gas-phase abstraction pathway from GeCl4 + SiCl3 to GeCl3 + SiCl4 by ωB97X-D3(BJ) → Ge-Cl distance (reacting bond in the first reactant) 2.11 Å, Ge-Cl Mayer bond order (reacting bond in the first reactant) 1.12, Hirshfeld charge on the Ge in the first reactant 0.42 e